Task: estimate the transition-state theory on optB88-vdW//r2SCAN+rVV10 (no better than guessing on published processes) result for the initial uptake of tricarbonyl(cycloheptatriene)molybdenum after the inhibitor acetic acid (100 Pa; a full layer wherever it stays) on bare TiN(100) versus amorphous SiO2 with 4.1 OH per nm² (precursor at 10 Pa) (remark: r2SCAN+rVV10 missed its lab check on sticking probabilities; first steps on ideal surfaces, not a film's selectivity; one patch of a glass that a learned potential made; the slab has a lower form; this approach missed its lab check on selectivity; uptake on SiO2 may be too high; uptake on TiN(100) may be too low).
Answer: log10 of the uptake rate ratio, TiN(100) versus SiO$_{2}$, 150 °C -33.3